First-principles data

- antiperovskite Ca3SnO (space group Pm-3m), C substituting for O, 1 in 8: TM (remark: doubtful: it includes the strain energy of another functional's geometry) ΔE_sub 7.54 eV
- P3S4Y8 (space group C2/m, #12), point defect v_S^{0} (site 3 of 3), 30-atom cell: HSE06 average DOS within approximately ±0.4 eV of the Fermi level 0.351 states/eV per atom
- Co2RuSc3Sn3 (space group P-62m, #189), (10-10) facet, 19.2 Å film: BEEF-vdW net magnetization 0.02 μB/atom
- TaCrB4 (space group P6/mmm), Cu substituting for Cr, 1 in 4: PBEsol ΔE_sub 2.09 eV